According to r2SCAN meta-GGA, the NbCr₂/ZnO(000-1) contact has a specific interfacial energy of -1.17 J/m^2.
At the r2SCAN meta-GGA level, the Ta₂Co/Si(001) contact shows a specific interfacial energy of 0.21 J/m^2.
At the r2SCAN meta-GGA level, TaNi2 on GaAs(001) shows a specific interfacial energy of 1.14 J/m^2.
At the r2SCAN meta-GGA level, the NbIr/Si(110) contact shows a specific interfacial energy of 0.00 J/m^2.
At the r2SCAN meta-GGA level, the YCu₅/3C-SiC(001) contact shows a specific interfacial energy of 1.70 J/m^2.
At the r2SCAN meta-GGA level, the Y₂C/AlGaN₂(000-1) contact shows a specific interfacial energy of -0.11 J/m^2.
According to r2SCAN meta-GGA, the HfAl₃/4H-SiC(000-1) contact has a specific interfacial energy of 1.77 J/m^2.
At the r2SCAN meta-GGA level, the Ti₃Cu₄/ZnS(110) contact shows a specific interfacial energy of -0.87 J/m^2.
At the r2SCAN meta-GGA level, the Ti₃Ga/AlGaAs₂(001) contact shows a specific interfacial energy of 0.34 J/m^2.
At the r2SCAN meta-GGA level, the VPt/AlGaN₂(0001) contact shows a specific interfacial energy of 1.18 J/m^2.
According to r2SCAN meta-GGA, the Ta₂Ni/GaAs(110) contact has a specific interfacial energy of 1.08 J/m^2.
At the r2SCAN meta-GGA level, the La₃In/c-BN(001) contact shows a specific interfacial energy of 2.68 J/m^2.
According to r2SCAN meta-GGA, LaPb3 on ZnO(10-10) has a specific interfacial energy of -1.48 J/m^2.
According to r2SCAN meta-GGA, the CoSn₂/GaN(10-10) contact has a specific interfacial energy of 1.58 J/m^2.
According to r2SCAN meta-GGA, Ti2Ga on GaP(110) has a specific interfacial energy of 0.18 J/m^2.
At the r2SCAN meta-GGA level, Pd2B on AlN(0001) shows a specific interfacial energy of 1.80 J/m^2.